Calculations on MoAl2 (Cmmm) with PBEsol yield a formation energy from the elements of -0.16 eV per atom.